Calculated properties

BiAl2Te4 (space group P4/nnc) by r2SCAN -> low-frequency dielectric constant 17.2
Na$_{3}$LiBe$_{2}$F$_{8}$ (space group C2/m) by r2SCAN -> net magnetization 0.00 Bohr magnetons per atom